V_O in a-Ga-Zn-O (Ga:Zn = 1:1), 162-atom supercell, sample 7, E$_F$ at the CBM, referenced to ½O$_2$ by DFT-HSE06 (remark: a learned potential made the glass; not checked against measurements) → E$_{form}$,min + E$_{mig}$ (long-range), charge +2 5.10 eV
trigonal Te (space group P3$_1$21, no. 152), $\mathrm{Si_{i}}$ defect by r²SCAN+rVV10 with HSE06 band edges (remark: an unsure finite-size correction; a lower state may be missing; spin-orbit coupling matters here, and is left out; a charge may not be stable; this method missed its lab check) → charge-state transition level (2+/+) referenced to the VBM 0.24 eV, charge-state transition level (2+/+) under the CBM 0.37 eV, charge-state transition level (+/0) referenced to the VBM 0.28 eV, charge-state transition level (+/0) under the CBM 0.34 eV
InGaZnO$_4$ (amorphous, low density, 5.24 g/cm³), O atom (of a hydroxyl; neighbours In at 2.14 Å (which has 6 O), In at 2.17 Å (5 O); H at 0.967 Å; 0.97 Å from the defect) at interstitial H (charge +1; as a hydroxyl; nearest metals In at 2.6 Å, In at 2.7 Å, Ga at 3.0 Å, Ga at 3.1 Å and Zn at 3.1 Å), 1 eV broadening, energies calibrated against the measured ZnO peak by r²SCAN with half a core hole (remark: such values missed their lab check; a learned potential made the glass) → X-ray absorption onset E$_{onset}$ at the O K edge (0.25 Mb criterion) 533.29 eV, intensity-weighted mean energy of the O K-edge absorption (528–548 eV) 539.79 eV, O K-edge XANES peak energy (peak 1 of 3) 535.9 eV, O K-edge absorption peak energy (2nd of 3 peaks) 538.8 eV, energy of the 3rd of 3 peaks in the O K-edge XAS spectrum 547.0 eV
α-quartz SiO$_2$ (space group P3$_2$21, no. 154), $\mathrm{Mg_{Si}}$-$\mathrm{As_{Si}}$ pair, charge 0, spin 1/2, about C1 symmetry, nucleus: O with 1 Si at 1.61 Å and 1 Mg at 1.90 Å, with the most spin by PBEsol on HSE06 geometries (remark: HSE06, which gave the structure, may spread the hole too far) → ¹⁷O Fermi contact term -15.5 MHz, axial component of the ¹⁷O hyperfine tensor, (A∥ − A$_{iso}$)/2 -69.8 MHz, oxygen-17 quadrupole coupling constant (QCC) -6.95 MHz, local spin population from Voronoi analysis 0.467 electrons
HCl-adsorbed hydroxylated hexagonal La$_2$O$_3$(0001) (0.8 HCl nm⁻², rearranged OH termination), reaction HCl(g) → HCl(surface, split or whole), 1.20 nm^2 surface supercell by RPBE//r²SCAN+rVV10 (remark: not checked against measurements) → mean differential reaction energy over the range from zero to this coverage -1.71 eV
non-crystalline In-Ga oxide of metal composition In:Ga = 1:1, Ga atom (with a share of the trapped electrons; neighbours O at 1.88, 1.88 and 1.88 Å; nearest metal In at 2.97 Å; 1.67 Å from the defect) at an O vacancy (charge 0; the missing O was bonded to 2 In and 1 Ga; nearest metals Ga at 1.7 Å, In at 1.9 Å, In at 2.0 Å, Ga at 3.7 Å and In at 3.7 Å) by DFT-r2SCAN (remark: a learned potential made the glass; the structure isn't a minimum in HSE06) → change in s-orbital occupation in the atomic sphere relative to the same atom in the defect-free structure 0.07
rhombohedral YOF (space group R$\bar{3}$m, no. 166), $\mathrm{La_{Y}}$ defect, μ$_i$ = μ$_i$(pure element) for every species by r²SCAN with HSE06 band edges (remark: not checked against measurements) → midgap formation energy 0.53 eV, defect charge state q (E$_F$ at midgap) 0.00 e
gaseous MoBr2, name: molybdenum dibromide by ωB97M-V without VV10//ωB97X-D3(BJ) → μ 2.74 D
the gas-phase ligand exchange Al(C2H5)3 + Si2H6 → AlH(C2H5)2 + CH3CH2SiH2SiH3 by ωB97M-V//ωB97X-D3(BJ) (remark: not checked against measurements) → Δ$_r$H(298 K) -2.8 kJ mol⁻¹, Gibbs free energy of reaction at 100 °C and 1 bar -12.2 kJ mol⁻¹, Gibbs free energy of reaction at 200 °C and 1 bar -15.0 kJ mol⁻¹, Gibbs free energy of reaction at 300 °C and 1 bar -17.7 kJ mol⁻¹, Gibbs free energy of reaction at 400 °C and 1 bar -20.5 kJ mol⁻¹
unsupported (101) thin film of I41/amd anatase TiO$_2$ with a thickness of 5 metal-atom layers, uncovered surfaces by PBEsol on r²SCAN+rVV10 geometries (remark: not checked against measurements; these methods wrongly put other TiO2 phases below rutile) → energy above the bulk P42/mnm rutile phase 80.0 meV per cation, energy of the bulk counterpart above bulk rutile (P42/mnm) -63.4 meV per cation
amorphous indium gallium zinc oxide with an atomic ratio of In:Ga:Zn = 5:1:6, Zn atom (bonded to 4 O at 1.92 to 2.08 Å), melt-quench model no. 2, without defects by LAK on r²SCAN geometries (remark: such values missed their lab check; a learned potential made the glass) → electric quadrupole interaction constant C_Q(⁶⁷Zn) -22.8 MHz
the reaction CHC* → C2* + H* on Ru(0001) precovered with 7.9 CO per nm², 1.02 nm² cell by harmonic transition-state theory on RPBE//rev-vdW-DF2 → log10 of the forward rate coefficient in s⁻¹ at 200 °C -3.3, log10 of the forward rate coefficient in s⁻¹ at 300 °C -0.4, log10 of the forward rate coefficient in s⁻¹ at 400 °C 1.7, log10 of the reverse rate constant in s⁻¹ at 300 °C, per site at unit coverages 5.8
gaseous Mo(O)H, name: hydridooxomolybdenum by ωB97X-D3(BJ) → Hirshfeld partial charge on molybdenum 0.53 e, Hirshfeld partial charge on oxygen -0.35 e, Hirshfeld partial charge on hydrogen -0.18 e, Hirshfeld spin population ρ$_{spin}$(Mo) 2.95, Hirshfeld spin population ρ$_{spin}$(O) 0.03, Hirshfeld spin population ρ$_{spin}$(H) 0.02
gaseous C5Me5H, name: pentamethylcyclopentadiene by ωB97M-V without VV10//ωB97X-D3(BJ) → μ 0.07 D, electronic contribution to the mean static polarizability 18.1 Å^3
interstitial fluorine just below the copper (111) surface, 2.0 fluorine atoms per nm², in the most stable of the sites lying up to 2.15 Å under the surface by RPBE on rescaled rev-vdW-DF2 geometries (remark: the same calculation in rev-vdW-DF2 missed its lab check on pure metals) → ΔE$_{abs}$(F) vs. HF(g) − ½ H$_2$(g) (< 0 exothermic) 2.61 eV, E − E(F on surface) 2.67 eV
Ca$_2$Hg (space group Pnma, no. 62), r2SCAN-optimized geometry with lattice parameters b < a < c by HSE06 + Boltzmann transport with a constant relaxation time (remark: the same calculation in r2SCAN missed its lab check on Hall coefficients for a constant mean free path; so anisotropic that a polycrystal's value can lie far from the mean) → ordinary low-field Hall coefficient R$_H$ for B ∥ a at 295 K (negative for electrons) -7.62 ×10⁻¹⁰ m³/C, ordinary R$_H$ (B ∥ b, B → 0, 295 K) -9.69 ×10⁻¹⁰ m³/C, low-field ordinary Hall coefficient R$_H$ at 295 K for B ∥ c -6.59 ×10⁻¹⁰ m³/C, ordinary R$_H$ at 295 K (low-field limit, directional average, negative if electron-like) -7.96 ×10⁻¹⁰ m³/C